Calculated properties

1. Mg₂BrCl₃, two-dimensional structure: SevenNet-0 (machine-learned potential) energy of mixing from MgCl2 and MgBr2 as such sheets 10.44 meV/atom
2. In₃AlO₆ (R3), neutral H in an interstitial position, 40 atoms per supercell: PBE largest shift of a host atom 0.240 Å
3. ZnTe (P63mc): PBEsol calculated band gap 1.25 eV; vs observed: ZnTe (F-43m): band gap = 2.3 eV (bulk)
4. AlCo (P6̄m2), (112̄0) face, 6.8-Å-thick slab: LDA (remark: doubtful) spin polarisation near the Fermi level -35.76 %
5. ZrSiO4 (I-4m2), (100) surface, 3.7 Å film: PBE ionization energy 7.43 eV
6. CoP (Pnma), (100) surface, 5.0 Å film: LDA density of states within about 0.2 eV of the Fermi level 0.852 states/eV per atom
7. TiSTe (P3m1), two-dimensional structure, 1L: LDA (remark: doubtful: it includes the strain energy of another functional's geometry) formation energy -1.06 eV/atom
8. sulvanite-type VCu₃Se₄: r2SCAN+rVV10 calculated widest gap near the Fermi level 0.988 eV, calculated gap between filled and empty levels 0.988 eV